Calculated properties

According to DFT-PBEsol, Ti2CN in Pnnm has a calculated energy band gap of 0.00 eV.
According to HSE12, GaAl3P2As2 in Cmm2 has a calculated energy band gap of 2.15 eV.
At the vdW-DF2 level, intermetallic Pt2Pd3Cu in P4/mmm shows a calculated energy band gap of 0.00 eV.
At the r2SCAN+D3(BJ)-ATM level, In6GaP4As3 in R3m shows a calculated energy band gap of 0.50 eV.
According to TASK, K4AuBr2Cl in P2/m has a calculated energy band gap of 5.32 eV.
According to WC, Cu3Au-type Pt3Cd (-1.6% biaxial strain parallel to (001)) has a calculated energy band gap of 0.00 eV.
At the DFT-r2SCAN level, MoPAs in Cmc21 (-0.75% biaxial strain in the (001) plane) shows a calculated energy band gap of 0.00 eV.
At the DFT-HSE06 level, Li2GeSSe2 in Cmc21 shows a calculated energy band gap of 2.81 eV.